Computed values

We ran r2SCAN meta-GGA on SrIrSn3 (I4mm) and found that its lightness in the CIE L*a*b* color space is 77, its colour parameter a* is 1, its b* is 1 and its chroma C* is 1. We ran r2SCAN meta-GGA on Ag3 La3 Pd2 (Cmcm) and found that its lightness in the CIE L*a*b* color space is 76, its colour parameter a* is -1, its b* is 8 and its chroma C* is 8. When MgIn4Sn5 (P4/mmm) is calculated with r2SCAN meta-GGA, the lightness in the CIE L*a*b* color space is 94, the colour parameter a* is 1, the b* is -1 and the chroma C* is 1. When Pt1 Se5 V1 (Cmcm) is calculated with r2SCAN+rVV10, the lightness in the CIE L*a*b* color space is 73, the colour parameter a* is -1, the b* is -3 and the chroma C* is 3. We ran r2SCAN meta-GGA on Rh7Al (Fm-3m) and found that its lightness in the CIE L*a*b* color space is 91, its colour parameter a* is -1, its b* is 5 and its chroma C* is 5. When CrSi (P213) is calculated with r2SCAN meta-GGA, the lightness in the CIE L*a*b* color space is 75, the colour parameter a* is 0.00, the b* is 0.00 and the chroma C* is 0.00. When Ca2 Ga1 In3 Pt2 (Cm) is calculated with r2SCAN meta-GGA, the lightness in the CIE L*a*b* color space is 76, the colour parameter a* is 5, the b* is -1 and the chroma C* is 5. When Au1 Co4 Se8 (F$\bar{4}$3m) is calculated with r2SCAN meta-GGA, the lightness in the CIE L*a*b* color space is 72, the colour parameter a* is -3, the b* is 0.00 and the chroma C* is 3. We ran r2SCAN meta-GGA on La2 Rh1 Tl8 (P4/mmm) and found that its lightness in the CIE L*a*b* color space is 84, its colour parameter a* is 1, its b* is 7 and its chroma C* is 7. We ran r2SCAN meta-GGA on Ni1 Si2 Zr6 (P$\bar{6}$2m) and found that its lightness in the CIE L*a*b* color space is 79, its colour parameter a* is -5, its b* is 5 and its chroma C* is 7. We ran r2SCAN meta-GGA on As2 Ba1 Pt2 (C2/m) and found that its lightness in the CIE L*a*b* color space is 71, its colour parameter a* is 1, its b* is -1 and its chroma C* is 1. When Ir4 Mn1 Ti5 (P4/mmm) is calculated with r2SCAN meta-GGA, the lightness in the CIE L*a*b* color space is 79, the colour parameter a* is -2, the b* is 1 and the chroma C* is 2. We ran r2SCAN meta-GGA on Al3 Ge1 (Pm$\bar{3}$m) and found that its lightness in the CIE L*a*b* color space is 97, its colour parameter a* is 0.00, its b* is 1 and its chroma C* is 1. When Ba2 Ni1 P2 (C2/m) is calculated with r2SCAN+rVV10, the lightness in the CIE L*a*b* color space is 65, the colour parameter a* is -1, the b* is 4 and the chroma C* is 4. We ran r2SCAN meta-GGA on NiAg3Al6 (Pnnm) and found that its lightness in the CIE L*a*b* color space is 85, its colour parameter a* is 0.00, its b* is -1 and its chroma C* is 1. We ran r2SCAN meta-GGA on Cu2 La1 Pd4 (I4/mmm) and found that its lightness in the CIE L*a*b* color space is 77, its colour parameter a* is 1, its b* is 3 and its chroma C* is 3.